In₅Se (Cm), (010) surface, 7.7 Å film | GGA-PBEsol (remark: doubtful: the cells may differ in a second way, such as a distortion that only some of them made, so their differences needn't come from the stated change) | density of electronic states g(E) within roughly 0.2 eV on either side of the Fermi level: 0.321 states/eV per atom
TiTa₂WN₄ (P3m1) | HSE | density of electronic states g(E) within roughly 0.4 eV on either side of the Fermi level: 0.169 states/eV per atom | GH: 262.2 GPa | aggregate Young's modulus Y (VRH): 632.0 GPa | elastic tensor component C11: 710.8 GPa | elastic tensor component C12: 199.2 GPa | elastic tensor component C13: 139.9 GPa
MgZn₂S₂Se (P3m1), Cl_S defect (site 4 of 4), 1 in 16 | r²SCAN | calculated widest gap in the density of states around EF: 2.109 eV | calculated E_LUMO − E_HOMO: 0.000 eV
In₂Au₂Sn (P2₁/m), (010) surface, 9.4 Å film | HISS+SOC | calculated E_gap: 0.0 eV
Ag₂ZnSnS₃Te (P1), I_Te defect, 1 in 5 | WC (remark: doubtful: it includes the strain energy of another functional's geometry) | energy of substitution: -0.6 eV
CaLaZnIn (F-43m), (110) surface, 8.0 Å film | HISS (remark: doubtful) | density of electronic states g(E) within roughly 0.2 eV on either side of the Fermi level: 0.418 states/eV per atom
CoPt₂ (I4/mmm) | MACE-MPA-0 (machine-learned potential) | formation enthalpy: -0.1 eV per atom
Sc₂Pd₂Sn (P4/mbm), (100) surface, 7.5 Å film | r²SCAN | work function φ: 3.6 eV
MgNi₂In (P6₃/mmc) | r²SCAN | unit-cell parameter a: 4.276 Å | cell length c: 7.583 Å | ρ_calc: 7.094 g/cm³ | mean nearest-neighbor separation: 2.489 Å | minimum nearest-neighbour distance: 2.401 Å
Pt7PdGe3Si5 (Pm), neutral Pt vacancy (next to 4 Ge, 4 Pt and 2 Si), 32-atom cell, from the pure elements | MACE-MPA-0 (machine-learned potential) | ΔEf: 1.2 eV
ordered Ga₀.₅Al₀.₅As₀.₅Sb₀.₅ (P3m1), Bi_Sb defect (next to 4 Ga), 1 in 9 | PBE0 (remark: doubtful) | calculated widest gap in the density of states around EF: 0.957 eV
MnHfF₆ (R-3), (10-10) surface, 8.3 Å film | GGA-PBEsol | surface energy: 0.6 J m-2
TiNbWAl (P4mm), (110) surface, 11.5 Å film | LDA (remark: doubtful: it includes the strain energy of another functional's geometry) | surface energy: 2.5 J m-2
PrCoGe (P4/nmm), (100) surface, 4.1 Å film | GGA-PBEsol | mean nearest-neighbor separation: 2.339 Å | film thickness measured between the outermost atomic centers: 2.280 Å | minimum nearest-neighbour distance: 2.331 Å
MgI2 (P3m1), sheet, 1 layer | HSE06+D3 | conduction band minimum below the vacuum level: 2.5 eV
VW₂ (I4/mmm) | r2SCAN+rVV10 | density of electronic states g(E) within roughly 0.4 eV on either side of the Fermi level: 0.501 states/eV per atom